DFT results

Q: What does EAM (force field) give for a (0001)-oriented trigonal Al3Pt2 surface in P-3m1, no. 164 (thickness t = 15.7 Å)?
A: The γ_surf is 0.86 J/m².

Task: estimate the AM05 result for a neutral Mg vacancy in MgHf in R-3m (32-atom cell).
Answer: N(E) within ~0.4 eV of E_F 0.851 states/eV per atom

Task: estimate the DFT-PBE result for the point defect V_As^{×} (site 2 of 4) in monoclinic AgAs4Cu3S4 in Pm, no. 6 (24-site supercell).
Answer: N(E) within ~0.4 eV of E_F 0.232 states/eV per atom

Task: estimate the HSE06@PBE result for orthorhombic Nb2O5 in Pbam, no. 55.
Answer: computed energy band gap 4.40 eV
Experiment gives Nb2O5 (phase not stated) a band gap of 3.4 eV (approximate).

Task: estimate the DFT (r2SCAN) result for tetragonal Ag8As8Ba3Sr in I4/mmm, no. 139 (remark: doubtful: it includes the strain energy of another functional's geometry).
Answer: enthalpy of formation -0.57 eV/atom

Q: What does DFT-PBE give for a (100)-oriented tetragonal GeO2 surface (thickness t = 4.5 Å)?
A: The IP is 8.58 eV.

Q: What does PBE0@PBE give for the point defect N_i^{×} in β-N4Si3 in P6_3/m, no. 176 (28-site supercell)?
A: The computed gap between the highest occupied and lowest unoccupied levels is 2.977 eV, the total spin moment per cell is 1 Bohr magnetons and the maximum atom-resolved spin moment is 0.162 Bohr magnetons.

Q: What does DFT (LDA) give for gallium-site vanadium in rhombohedral F3Ga in R-3c, no. 167 (substitution level 1/8)?
A: The total spin moment per cell is 2 Bohr magnetons and the maximum atom-resolved spin moment is 1.996 Bohr magnetons.

Task: estimate the HSE06@PBE result for a (100)-oriented tetragonal Al5AsP4 surface in I-4, no. 82 (thickness t = 8.7 Å).
Answer: IP 5.65 eV

Q: What does DFT (r2SCAN) give for the point defect S_Se^{×} in a sheet of SSeW (36-site supercell) (remark: doubtful)?
A: The electron affinity is 3.55 eV.

Q: What does DFT-PBE give for cubic Hg2LaMg in Fm-3m, no. 225?
A: The volume is 25.8 Å3/atom.

Q: What does rSCAN give for a neutral In interstitial in CdZnIn4O8 in F-43m (28-atom cell, from the pure elements) (remark: doubtful: it includes the strain energy of another functional's geometry)?
A: The ΔE_f is 4.29 eV.